| crystal | space group | functional | G [GPa] | elastic modulus (E) [GPa] | experiment |
|---|---|---|---|---|---|
| NaMoAsS | R3m | r2SCAN+rVV10 | 50 | 124 | - |
| titanium vanadium nitride (TiV<sub>2</sub>N<sub>3</sub>) | P-3m1 | r²SCAN | 187 | 456 | - |
| Co7H | R-3m | r²SCAN | 105 | 269 | - |
| Ba2LaRuNb4O15 | P4/mbm | r²SCAN | 87 | 223 | - |
| molybdenum iron silicide (MoFeSi) | Pnma | r²SCAN | 100 | 258 | - |
| intermetallic HfTaOs<sub>4</sub>Al<sub>2</sub> | P4/mmm | r²SCAN | 122 | 317 | - |
| BaGeIrO<sub>6</sub> | P-31c | r²SCAN | 43 | 114 | - |
| D019 InNi<sub>3</sub> | - | PBEsol | 63 | 169 | - |
| FeSb<sub>2</sub>O<sub>4</sub> | P4<sub>2</sub>/mbc | r2SCAN+U+rVV10 | 17 | 46 | - |
| SiO<sub>2</sub> | Pbca | r²SCAN | 208 | 504 | SiO2 (amorphous): Young's modulus = 73 GPa (bulk); SiO2 (amorphous, fused quartz): shear modulus = 31 GPa (293 K) |
| Nb3Mn3GaGe2 | P-62m | LDA | 92 | 240 | - |
| intermetallic NiIr | R-3m | r²SCAN | 146 | 371 | - |
| iron cobalt silicide (Fe<sub>3</sub>Co<sub>3</sub>Si<sub>2</sub>) | R3m | r²SCAN | 126 | 321 | - |
| manganese aluminum nitride (MnAl<sub>3</sub>N<sub>4</sub>) | Cm | r²SCAN | 94 | 244 | - |
| ordered HfNbMn<sub>3</sub>Ga<sub>0.5</sub>Al<sub>0.5</sub> | R3m | r²SCAN | 97 | 222 | - |
| aluminum vanadium oxide (AlV<sub>3</sub>O<sub>6</sub>) | Ia-3 | r2SCAN+U | 92 | 241 | - |